{"compound": "tetragonal ordered Hf0.5Zr0.5RuSb", "space_group": "P-4m2, #115", "system": "+2.4% uniaxial strain along [110]", "method": "vdW-DF3-opt1", "cell volume per atom [Å3/atom]": 21}
{"compound": "monoclinic HfTaNbSi6", "space_group": "P2, #3", "method": "PET-OMAD-S (machine-learned potential)", "incompressibility [GPa]": 158}
{"compound": "cubic Hf2MoPd", "space_group": "Fm-3m, #225", "method": "PET-OMAD-S (machine-learned potential)", "formation energy [eV atom⁻¹]": -0.4}
{"compound": "rhombohedral Hf3TiN3", "space_group": "R3m, #160", "method": "DFT-HSE06", "cell volume per atom [Å3/atom]": 13}